DFT results

At the r²SCAN level, Cu3Ag in Imma shows a ΔEf of 0.1 eV per atom.
At the r²SCAN level, AgCu8Se6 in R-3 shows a ΔEf of -0.1 eV per atom.
According to r2SCAN+rVV10, C12H15N3O in P-1 has a ΔEf of -0.1 eV per atom.
According to r2SCAN+U, CaFeCmO4 in Cmc21 has a ΔEf of -2.8 eV per atom.
According to r²SCAN, CdPa2NpO8 in I-4m2 has a ΔEf of -3.4 eV per atom.
According to r²SCAN, Sr2YPd4Sb3 in P-4m2 has a ΔEf of -0.9 eV per atom.
At the r2SCAN+rVV10 level, WMo3Se4S4 in P3m1 shows a ΔEf of -0.8 eV per atom.
At the r²SCAN level, Ba6RhS in R-3 shows a ΔEf of -0.7 eV per atom.
According to r²SCAN, Na3Sc3PuS8 in R-3m has a ΔEf of -2.0 eV per atom.
According to r²SCAN, RhPt4Zn5 in P4/mmm has a ΔEf of -0.6 eV per atom.
According to r²SCAN, Y4ZnAl12 in Im-3m has a ΔEf of -0.4 eV per atom.
According to r2SCAN+rVV10, KLiCuBr3 in C2/m has a ΔEf of -1.3 eV per atom.
According to r²SCAN, TiTa3Nb4 in P4/mmm has a ΔEf of 0.0 eV per atom.
According to r2SCAN+rVV10, Na3PuCl8 in P2 has a ΔEf of -1.9 eV per atom.
At the r²SCAN level, Cu2TiS3 in Cc shows a ΔEf of -0.9 eV per atom.
According to r²SCAN, Y4IrInGe4 in C2/m has a ΔEf of -0.9 eV per atom.